Simulation summary

When the Au(111)/In2O3(0001) (corundum structure) interface is calculated with r2SCAN+rVV10 (remark: this method failed a lab check: a work of adhesion's change between two substrates), the work of separation is 1.11 J/m², the work of adhesion (at most twice the metal's surface energy) is 1.11 J/m² and the contact angle is 95 degrees.
When Fm-3m LaMg3(110) on Pm-3m LaZn(110) is calculated with r2SCAN+rVV10, the work of separation is 1.93 J/m², the shortest distance across is 2.96 Å and the contact potential is 0.38 eV.
We ran r2SCAN+rVV10 on Al3Sc(111) on SiC(10−10) (4H structure) (remark: this method failed its lab check) and found that its work of separation is 3.04 J/m², its work of adhesion (at most twice the metal's surface energy) is 3.00 J/m² and its contact angle is 0 degrees.
We ran r2SCAN+rVV10 on a film of tetragonal Ga2AsP(112) [zincblende (110)] on γ-Bi2MoO6(100) and found that its work of separation is 0.95 J/m², its shortest distance across is 1.93 Å and its interface dipole is 0.18 eV.
When a film of cubic ZrMo2(111) on hexagonal Ti2AlC(0001) is calculated with r2SCAN+rVV10, the work of separation is 5.47 J/m², the shortest distance across is 2.79 Å and the contact potential is -0.02 eV.
When the CuPd(110)/CaMoO4(112) (scheelite structure) interface is calculated with r2SCAN+rVV10 (remark: this method failed a lab check: a work of adhesion's change between two substrates), the work of separation is 0.79 J/m², the work of adhesion (at most twice the metal's surface energy) is 0.79 J/m² and the contact angle is 127 degrees.
We ran r2SCAN+rVV10 on a film of cubic HoTl(110) on hexagonal TaB2(10-11) and found that its work of separation is 2.33 J/m², its shortest distance across is 2.46 Å and its contact potential is -0.66 eV.
When a film of bcc Ra(111) on rhombohedral Sb2Te2Se(0001) is calculated with r2SCAN+rVV10 (remark: this method failed a lab check: work of separation), the work of separation is 0.80 J/m².
When a film of hexagonal perovskite Ba5Nb4O15(0001) on orthorhombic RuSb2(010) is calculated with r2SCAN+rVV10, the work of separation is 0.30 J/m², the shortest distance across is 3.30 Å and the interface dipole is -0.72 eV.
We ran r2SCAN+rVV10 on a film of fcc Rh(100) on stannite Cu2CdSnTe4(001) (remark: this method failed a lab check: work of separation) and found that its work of separation is 2.83 J/m².
We ran r2SCAN+rVV10 on P4/nmm Ta2Se(001) on Pm-3m BaSnO3(100) (remark: this method failed a lab check: work of separation) and found that its work of separation is 0.60 J/m².
When a film of hexagonal MoC(10-10) on orthorhombic IrSi(011) is calculated with r2SCAN+rVV10, the work of separation is 3.13 J/m², the shortest distance across is 1.81 Å and the contact potential is 0.74 eV.
We ran r2SCAN+rVV10 on P21/c SrBiO3(10-1) on C2/m BaBiO3(10-1) and found that its work of separation is 1.73 J/m², its shortest distance across is 2.11 Å and its interface dipole is -0.50 eV.
When C2/m As2Te3(100) on R-3m NaTmS2(0001) is calculated with r2SCAN+rVV10, the work of separation is 0.26 J/m², the shortest distance across is 3.12 Å and the interface dipole is 1.21 eV.
We ran r2SCAN+rVV10 on a film of tetragonal Sr3Ti2O7(001) on monoclinic Sc2Si2O7(110) and found that its work of separation is 1.03 J/m², its shortest distance across is 1.96 Å and its interface dipole is -3.02 eV.
We ran r2SCAN+rVV10 on a film of rhombohedral KPrTe2(10-14) on tetragonal Ga2AsP(100) [zincblende (110)] and found that its work of separation is 0.41 J/m², its shortest distance across is 2.51 Å and its interface dipole is -0.74 eV.
When F-43m AlAs(110) on P31c Si3N4(10-10) is calculated with r2SCAN+rVV10, the work of separation is 1.68 J/m², the shortest distance across is 1.91 Å and the interface dipole is 1.60 eV.
When a film of rock-salt KI(110) on pyrite-type PtAs2(110) is calculated with r2SCAN+rVV10, the work of separation is 0.43 J/m², the shortest distance across is 2.82 Å and the interface dipole is -1.21 eV.
When a film of monoclinic Ni3Sn4(001) on Heusler Co2MnSn(110) is calculated with r2SCAN+rVV10, the work of separation is 2.46 J/m², the shortest distance across is 2.56 Å and the contact potential is -0.15 eV.
When a film of cubic LiZn(111) on HfO2(010) (Pbca) is calculated with r2SCAN+rVV10 (remark: this method failed a lab check: work of separation), the work of separation is 1.28 J/m².
We ran r2SCAN+rVV10 on a film of tetragonal AgInSe2(103) on chalcopyrite CuAlTe2(103), lattice match 2 and found that its work of separation is 1.36 J/m², its shortest distance across is 2.40 Å and its interface dipole is 0.20 eV.
When a film of hexagonal YCuO2(10-10) on cubic MgSe(100) is calculated with r2SCAN+rVV10, the work of separation is 0.61 J/m², the shortest distance across is 2.05 Å and the interface dipole is -0.12 eV.
We ran r2SCAN+rVV10 on a film of marcasite-type CuSe2(010) on orthorhombic MgGeN2(010) (remark: this method failed a lab check: work of separation) and found that its work of separation is 0.83 J/m².
We ran r2SCAN+rVV10 on Fm-3m ZrB12(110) on F-43m InAs(110) (remark: this method failed a lab check: work of separation) and found that its work of separation is 1.59 J/m².
We ran r2SCAN+rVV10 on a film of L21 Co2FeAl(100) on tetragonal BaHfN2(001) (remark: this method failed a lab check: work of separation) and found that its work of separation is 1.62 J/m².
We ran r2SCAN+rVV10 on Pm-3m YPt3(110) on I41md NbP(101) and found that its work of separation is 3.97 J/m², its shortest distance across is 2.20 Å and its contact potential is 0.37 eV.
We ran r2SCAN+rVV10 on a film of rhombohedral Bi2Te3(0001) on orthorhombic Ag5SbS4(010) and found that its work of separation is 0.25 J/m², its shortest distance across is 3.40 Å and its interface dipole is -0.28 eV.
When Sc(0001) on ThO2(111) (fluorite structure) is calculated with r2SCAN+rVV10 (remark: this method failed its lab check), the work of separation is 1.49 J/m², the work of adhesion (at most twice the metal's surface energy) is 1.49 J/m² and the contact angle is 90 degrees.
We ran r2SCAN+rVV10 on a film of tetragonal HgCdTe2(001) [zincblende (100)] on stannite Cu2CdSnTe4(001) and found that its work of separation is 0.60 J/m², its shortest distance across is 2.55 Å and its interface dipole is 0.24 eV.
We ran r2SCAN+rVV10 on a film of orthorhombic Sc2S3(001) on orthorhombic GeS(001) and found that its work of separation is 0.41 J/m², its shortest distance across is 2.87 Å and its interface dipole is 0.06 eV.
When a film of hexagonal Zr(0001) on bcc Mo(110) is calculated with r2SCAN+rVV10, the work of separation is 4.55 J/m², the shortest distance across is 2.64 Å and the contact potential is -0.24 eV.
When a film of tetragonal AlInP2(100) [zincblende (110)] on cubic Xe(100) is calculated with r2SCAN+rVV10, the work of separation is 0.14 J/m², the shortest distance across is 3.58 Å and the interface dipole is 0.39 eV.